DFT results

Calculations on Al incorporated on the Si sublattice (site 2 of 2) in GeN4Si2 (space group Cc, No. 9) (on 1 of 8 sublattice sites) with DFT-PBEsol yield a total spin magnetic moment of the cell of 0.999 Bohr magnetons and a highest spin moment of any atom of 0.084 Bohr magnetons.